orthorhombic Gd3AsSe2 in Immm
functional: DFT (r2SCAN)
E_form: -1.99 eV/atom